According to PBE, YScGaN3 [#107] (using the YScInN3 cell parameters) has a mean distance to the nearest neighbour of 2.162 Å and a mean distance from the Ga site to its 6 nearest neighbours of 2.381 Å.

According to PBE, HfZr2CN2 [#44] (+5.4% [001]/[100] shear strain) has a mean distance to the nearest neighbour of 2.239 Å, a shortest distance from Hf to its first shell of neighbours of 2.231 Å and a longest distance from Hf to its first shell of neighbours of 2.392 Å.

According to PBE, TiTaC2 [#166] (using the ZrTaC2 cell parameters) has a mean distance to the nearest neighbour of 2.277 Å and a mean distance from the Ti site to its 6 nearest neighbours of 2.293 Å.

According to PBE, ordered W0.5Mo0.5N [#156] (+2.4% biaxial strain in (0001), no Poisson relaxation) has a mean distance to the nearest neighbour of 2.014 Å, a shortest distance from Mo to its first shell of neighbours of 2.004 Å and a longest distance from Mo to its first shell of neighbours of 2.085 Å.

According to PBEsol, a sheet of TiSSe has a mean distance to the nearest neighbour of 2.441 Å, a height between the outermost atoms of 2.975 Å, a lattice constant a of 3.407 Å and a mean distance from the Ti site to its 6 nearest neighbours of 2.469 Å.

According to PBE, RuNbO4 [Cmmm] (+0.75% shear strain between [001] and [010]) has a mean distance to the nearest neighbour of 2.014 Å, a shortest distance from O to its first shell of neighbours of 2.006 Å and a longest distance from O to its first shell of neighbours of 2.046 Å.

At the r2SCAN level, K2As4S7 [#15] (using the K2Sb4S7 cell parameters) shows a mean distance to the nearest neighbour of 2.396 Å and a mean distance from the As site to its first shell of neighbours of 2.406 Å.

At the PBEsol level, WSbO4 [I41/a] (on the lattice of WBiO4) shows a mean distance to the nearest neighbour of 1.947 Å and a mean distance from the Sb site to its 8 nearest neighbours of 2.462 Å.

At the PBE level, W3Mo5N8 [Cm] (+3% biaxial strain in the (001) plane, other dimensions held) shows a mean distance to the nearest neighbour of 2.184 Å, a shortest distance from W to its first shell of neighbours of 2.153 Å and a longest distance from W to its first shell of neighbours of 2.292 Å.

According to PBE+D3(BJ), CdSn2ZnO4 [#99] (using the MgSn2ZnO4 cell parameters) has a mean distance to the nearest neighbour of 2.139 Å and a mean distance from the Cd site to its 4 nearest neighbours of 2.227 Å.

According to PBE+D3(BJ), TaWMo2S8 [#25] (under uniaxial strain of +3.6% in the [100] direction, other dimensions fixed) has a mean distance to the nearest neighbour of 2.413 Å, a shortest distance from S to its first shell of neighbours of 2.405 Å and a longest distance from S to its first shell of neighbours of 2.454 Å.

At the PBE level, NiAl5 [#12] (under uniaxial strain of -4.5% in the [100] direction, other dimensions fixed) shows a mean distance to the nearest neighbour of 2.603 Å, a shortest distance from Al to its first shell of neighbours of 2.559 Å and a longest distance from Al to its first shell of neighbours of 2.873 Å.

At the PBE level, GaAlPSb [#8] (using the GaAlAsSb cell parameters) shows a mean distance to the nearest neighbour of 2.524 Å and a mean distance from the P site to its 4 nearest neighbours of 2.501 Å.

According to r2SCAN, GeSi4C5 [Imm2] (on the lattice of SnSi4C5) has a mean distance to the nearest neighbour of 1.929 Å and a mean distance from the Ge site to its 4 nearest neighbours of 2.006 Å.

At the PBEsol level, a 2D form of WSeTe (ε_biax = +1% in plane) shows a mean distance to the nearest neighbour of 2.600 Å, a height between the outermost atoms of 3.466 Å, a shortest distance from W to its first shell of neighbours of 2.545 Å and a longest distance from W to its first shell of neighbours of 2.708 Å.

At the PBE level, 2H-aluminum nitride (under uniaxial strain of -4.5% in the [11-20] direction, other dimensions fixed) shows a mean distance to the nearest neighbour of 1.867 Å, a shortest distance from N to its first shell of neighbours of 1.867 Å and a longest distance from N to its first shell of neighbours of 1.893 Å.